First-principles data

Formula & Space group & Theory & Result \\
\hline
Y6C3Te2 & C2/m & anisotropic Eliashberg theory in PBEsol & superconducting critical temperature T$_c$ (anisotropic Migdal–Eliashberg) 0.0 K \\
AgAlSeS & I212121 & r2SCAN with the gap of HSE06, with independent particles & maximum principal index of refraction at λ = 1310 nm 2.39 \\